{"compound": "amorphous InGaO_x (In/Ga = 1/1)", "system": "O atom (bonded to 1 In and 3 Ga; 2.87 Å from the defect) at an O vacancy (charge 0; the missing O was bonded to 2 In and 2 Ga; nearest metals In at 2.0 Å, Ga at 2.0 Å, Ga at 2.4 Å, In at 2.9 Å and In at 3.4 Å)", "method": "r²SCAN", "remark": "not checked against measurements; a learned potential made the glass; with the core hole its sign may differ", "initial-state O 1s binding-energy shift (relative to its element's mean in the defect-free film) [eV]": 0.77, "initial-state O 1s binding-energy shift (relative to the same atom without the defect) [eV]": 0.13}